First-principles data

Task: estimate the LAK ΔSCF on r²SCAN geometries result for an O atom (neighbours Ga at 1.83 Å (which has 4 O), Ga at 1.92 Å (3 O), In at 2.18 Å (6 O); 3.03 Å from the defect) at an O vacancy holding one H (charge -1; as H on metal; the missing O was bonded to 2 Ga and 1 Zn; nearest metals Ga at 1.6 Å, Zn at 1.6 Å, Ga at 1.9 Å, Zn at 3.6 Å and Ga at 3.8 Å) in amorphous InGaZnO4 (a-InGaZnO4) (remark: not checked against measurements; a learned potential made the glass; metals trap two of the electrons, and in HSE06 such forms are almost never as stable as charge +1; includes a lasting rearrangement of the glass; without the cell's charged background, about 0.2 eV higher per unit of positive charge).
Answer: ΔBE(O 1s) relative to the O mean in the defect-free film -0.12 eV